Calculated properties

| Formula | Case | Theory | Remark | Result |
|---|---|---|---|---|
| α-cristobalite SiO2(101) with 4.9 single silanols per nm² | etch step (*NH)3SiF + H(g) → (*NH)2SiF• + *NH2 (H• breaking the Si-N back bond, from the N side; NH in place of three of the site's O neighbours), 1.63 nm² cell | r²SCAN+rVV10 | the saddle covers only part of the step | N-H separation at the saddle point (bond formed in the reaction) 1.04 Å; silicon-nitrogen distance in the transition-state geometry, for the bond that breaks 1.89 Å; ν_imag of the transition state (lower bound) 167 cm⁻¹ |
| (0001) surface of β-Si3N4 covered with NH2 (6.0 nm⁻²) and NH (6.0 nm⁻²) | reaction N-SiH2(NEt2)* + NH2 → N-SiH(NEt2)* + NH3 (hydrogen abstraction by a radical; following N-H* + SiH2(NEt2)2 → N-SiH2(NEt2)* + HNEt2; the grafted Si is bonded to one NH of the surface), 1.50 nm² cell | r²SCAN+rVV10 | - | TS bond length of the new N-H bond 1.72 Å; saddle-point distance R(Si···H) of the bond broken in the reaction 1.56 Å |